DFT results

GaB2NSb2 (P3m1) by DFT (PBEsol) => bulk modulus 104 GPa